With PBEsol on r2SCAN geometries, we obtain for a recoiling As atom in GaAs [F-43m] (bonded to 4 Ga, 144-atom cell at 0 K, kicked about 3° off [110], 33° from pointing at a bonded neighbour, on a line that passes 0.2 Å from the As atom 4.0 Å ahead, one trajectory after a recoil of 27.1 eV) (remark: not checked against measurements) a max. PE over trajectory frames (perfect lattice taken as zero) of 17.41 eV.
Calculations on a primary knock-on silicon atom in Si [Fd-3m] (PKA coordinated by 4 Si, 144-atom supercell, 0 K, recoil direction [1 0.31 -0.38], 56° from the direction to a bonded neighbor, impact parameter 0.2 Å with the Si atom 4.5 Å ahead, single trajectory, PKA energy 17.2 eV) with r2SCAN molecular dynamics yield a ΔE_pot at 4.17 fs (relative to the pristine crystal) of 1.13 eV, a ΔE_pot at 5.24 fs (relative to the pristine crystal) of 1.66 eV, a ΔE_pot at 7.44 fs (relative to the pristine crystal) of 2.76 eV, a ΔE_pot at 10.91 fs (relative to the pristine crystal) of 4.10 eV, a ΔE_pot at 17.07 fs (relative to the pristine crystal) of 5.13 eV and a ΔE_pot at 25.06 fs (relative to the pristine crystal) of 7.56 eV.